Computed values

When GdBiO3 (Cm) is calculated with r²SCAN, the m_e* (⊥ bc) is 0.60 m_e, the electron effective mass along c is 0.78 m_e and the effective electron mass in the b direction is 1.5 m_e. We ran r2SCAN+rVV10 on C₁₉H₁₁N₃ (P1̄) and found that its electron effective mass at 24° from [11̄1̄] is 12 m_e and its electron effective mass at 19° from the c axis is 36 m_e. When MgN₂I₂ (C2/m) is calculated with r2SCAN+rVV10, the electron effective mass along a is 0.40 m_e, the effective electron mass in the b direction is 0.55 m_e and the electron effective mass perpendicular to the ab plane is 1.9 m_e. We ran r²SCAN on NaLi₂Sb₃S₆ (C2/m) and found that its effective electron mass in the b direction is 0.19 m_e, its electron effective mass at 26° from [101] is 0.28 m_e and its electron effective mass at 15° from [101̄] is 2.8 m_e. When C₁₇H₁₁IN₆ (Cc) is calculated with r2SCAN+rVV10, the effective mass of electrons at an angle of 17° to the normal of the (100) plane is 5.7 m_e, the effective electron mass in the b direction is 14 m_e and the electron effective mass at 17° from the c axis is 17 m_e. We ran r²SCAN on CsLiBaF4 (Cmcm) and found that its electron effective mass along a is 0.53 m_e, its electron effective mass along c is 0.55 m_e and its effective electron mass in the b direction is 1.1 m_e. When YZr₅Si₅O₂₀(PO₄) (C222) is calculated with r²SCAN, the electron effective mass along a is 4.9 m_e and the effective electron mass in the b direction is 6.1 m_e. We ran r2SCAN+rVV10 on UOIBr (Pc) and found that its effective electron mass in the b direction is 3.6 m_e and its electron effective mass along c is 3.6 m_e. We ran r²SCAN on Ca₂AlSbO₆ (P2₁/c) and found that its effective electron mass in the b direction is 0.48 m_e, its electron effective mass perpendicular to the ab plane is 0.55 m_e and its electron effective mass along a is 0.58 m_e. We ran r²SCAN on IrAs₃O₉ (P1̄) and found that its effective mass of electrons at an angle of 10° to the crystallographic b axis is 0.57 m_e, its electron effective mass at 10° from [101] is 0.70 m_e and its effective mass m_n* for electrons 32° away from the a axis is 0.84 m_e. We ran r2SCAN+rVV10 on Cs₃Sr₂Br₇ (I4/mmm) and found that its conduction-band effective mass parallel to the ab plane is 0.38 m_e and its electron effective mass along c is 0.42 m_e. When RaMnO2 (P3121) is calculated with r2SCAN+U, the conduction-band effective mass parallel to the ab plane is 0.51 m_e and the electron effective mass along c is 0.54 m_e. We ran r2SCAN+rVV10 on RbBaUSe₄ (I4mm) and found that its conduction-band effective mass parallel to the ab plane is 2.5 m_e and its electron effective mass along c is 43 m_e. When YVO₃ (Imma) is calculated with r2SCAN+U, the electron effective mass along a is 2.4 m_e, the effective electron mass in the b direction is 5.8 m_e and the electron effective mass along c is 8.1 m_e. We ran r2SCAN+rVV10 on Li₂SrSnSe₄ (I4̄2m) and found that its conduction-band effective mass parallel to the ab plane is 0.59 m_e and its electron effective mass along c is 0.52 m_e. We ran r²SCAN on BaVO2(PO4) (P21/c) and found that its effective electron mass in the b direction is 10 m_e, its effective mass of electrons at an angle of 38° to the normal of the (100) plane is 11 m_e and its electron effective mass at 38° from the c axis is 22 m_e. We ran r²SCAN on Ce6MnSi2S14 (P3) and found that its conduction-band effective mass parallel to the ab plane is 20 m_e and its electron effective mass along c is 13 m_e. When Rb₂LiPaTe₄ (P2/m) is calculated with r2SCAN+rVV10, the effective electron mass in the b direction is 3.5 m_e. When Tl2PaI2Cl4 (C2/m) is calculated with r2SCAN+rVV10, the m_e* (28° from c*) is 11 m_e and the effective electron mass in the b direction is 24 m_e. We ran r2SCAN+rVV10 on KCuAl₂Cl₈ (R3̄) and found that its conduction-band effective mass parallel to the ab plane is 0.43 m_e and its electron effective mass along c is 0.51 m_e. We ran r2SCAN+rVV10 on MgGeI₄ (C2/m) and found that its effective electron mass in the b direction is 0.22 m_e, its m_e* (2° from c*) is 0.52 m_e and its effective mass m_n* for electrons 2° away from the a axis is 1.3 m_e. We ran r²SCAN on Cs₃NaAg₂H₆ (P3̄m1) and found that its conduction-band effective mass parallel to the ab plane is 0.99 m_e and its electron effective mass along c is 19 m_e. When FrTl₂F₇ (Cmmm) is calculated with r²SCAN, the electron effective mass along a is 0.35 m_e, the electron effective mass along c is 0.41 m_e and the effective electron mass in the b direction is 0.47 m_e. When MgFeSiO₄ olivine is calculated with r2SCAN+U, the electron effective mass along c is 6.4 m_e, the electron effective mass along a is 17 m_e and the effective electron mass in the b direction is 28 m_e. We ran r²SCAN on Fr₂Pb₂Ge₂O₇ (P3̄m1) and found that its conduction-band effective mass parallel to the ab plane is 0.52 m_e and its electron effective mass along c is 2.2 m_e. When PbPuRuO₆ (P3̄1c) is calculated with r²SCAN, the conduction-band effective mass parallel to the ab plane is 12 m_e. When K₂Mo₂O₃(O₂)₄·4H₂O (P1̄) is calculated with r²SCAN, the effective mass of electrons at an angle of 10° to the crystallographic b axis is 20 m_e. When CsSmSiS₄ (P2₁2₁2₁) is calculated with r2SCAN+rVV10, the effective electron mass in the b direction is 0.86 m_e and the electron effective mass along a is 1.6 m_e. We ran r2SCAN+rVV10 on MnPa2S6 (Pnnm) and found that its effective electron mass in the b direction is 7.8 m_e, its electron effective mass along a is 8.8 m_e and its electron effective mass along c is 22 m_e. When NbO2F (Ima2) is calculated with r²SCAN, the electron effective mass along a is 0.42 m_e and the effective electron mass in the b direction is 0.71 m_e. We ran r2SCAN+rVV10 on C₇H₇CuINO₂ (P2₁/c) and found that its effective mass of electrons at an angle of 7° to the normal of the (100) plane is 1.8 m_e, its electron effective mass at 7° from the c axis is 9.7 m_e and its effective electron mass in the b direction is 10 m_e. We ran r²SCAN on CaInGaO4 (Cmcm) and found that its electron effective mass along c is 0.25 m_e, its effective electron mass in the b direction is 0.33 m_e and its electron effective mass along a is 0.38 m_e.